Calculated properties

Crystal, System, Functional, Remark, Correlation energy U [eV]
interstitial O in amorphous InGaZnO4 of low density (5.24 g/cm³), "at a site where it rests at charge 0 as a peroxide ion, with O bonded to In at 2.14 Å, In at 2.15 Å, and O bonded to Zn at 2.04 Å, In at 2.28 Å", r²SCAN, "a learned potential made the glass; not checked against measurements, and a related check on crystals missed; a single hole may be bound too weakly; one site in one model; includes a lasting rearrangement of the glass", -0.45